According to r2SCAN+rVV10, LaSbS3 [Pnma, no. 62] has a ΔH_f of -1.40 eV/atom.

At the HSE level, La4Ba3O9 [Cc, no. 9] shows a computed minimum direct band gap of 5.15 eV, a computed E_g (with SOC) of 5.12 eV, a theoretical density of 6.54 g cm⁻³ and an E_hull (compound itself excluded from the hull) of 50 meV per atom.

At the r²SCAN level, CuPdS2 [P42/mmc] shows a bulk modulus of 95 GPa.

At the r²SCAN level, the (114) facet of Au2Pd5Y [I4/mmm, no. 139] shows an adsorption energy E_ads of C at the r2SCAN level of 1.944 eV, a CH3 adsorption energy (r2SCAN) of 0.62 eV and a r2SCAN adsorption energy of C relative to that of CH3 of 1.33 eV.

According to r²SCAN, the (021) facet of brookite TiO2 has a surface formation energy of 0.87 J m⁻². When TiO2 (brookite, Pbca) is measured, the mean surface energy is 1 J/m² (calorimetry).

At the r2SCANh level, Ag8Cd16Ga7AlS32 [Cm] shows a net magnetic moment μ of 0.00 μB/atom.

According to r²SCAN, Ce3Bi2S [P-3m1] (remark: the magnetic order is undecided) has a site magnetic moment (max.) of 1.10 Bohr magnetons, a magnetic polarization J of 0.09 T and an absolute value of the spin polarization at E_F of 25 %.

According to r²SCAN, HfIn2F6 [P-3m1, no. 164] has a crystal elongation from the Wulff construction of 1, a Wulff shape flatness of 2.167, a percentage of total facet area from the dominant form in the equilibrium morphology of 53 %, a mean surface energy of the equilibrium morphology of 0.11 J m⁻² and an E_f of a 5 nm nanoparticle of -3.052 eV/atom.